First-principles data

When KTeSe in I-42d is calculated with DFT (r2SCAN), the E_form is -0.79 eV per atom.

When K2Na2B3N3 in P321, no. 150 is calculated with DFT (r2SCAN), the E_form is -0.78 eV per atom.

We ran r2SCAN+rVV10 on Sr2NBr (strontium nitride bromide) in R-3m, no. 166 and found that its E_form is -1.56 eV per atom.

We ran DFT (r2SCAN) on RaHgTeS in Cmc21, no. 36 and found that its E_form is -1.25 eV per atom.

We ran r2SCAN+rVV10 on SrTa2Cl12 in P4/nbm and found that its E_form is -1.88 eV per atom.

We ran DFT (r2SCAN) on Rb3MoO4F in R3m and found that its E_form is -2.40 eV per atom.

We ran DFT-PBE on WCrMnAl in F-43m and found that its E_form is -0.10 eV per atom.

When NaMo2Te4F in P63/mmc, no. 194 is calculated with r2SCAN+rVV10, the E_form is -0.88 eV per atom.

When Rb2CaSiO4 in I-4, no. 82 is calculated with DFT (LDA), the E_form is -2.75 eV per atom.

When Sr6TlPb intermetallic in Pmm2, no. 25 (spin polarisation off) is calculated with DFT (r2SCAN), the E_form is -0.27 eV per atom.

When the rubidium niobium sulfide Rb3NbS4 in I-43m, no. 217 is calculated with r2SCAN+D3, the E_form is -1.42 eV per atom.

We ran DFT (r2SCAN) on the lanthanum technetium silicide LaTc4Si2 in Cmmm, no. 65 and found that its E_form is -0.54 eV per atom.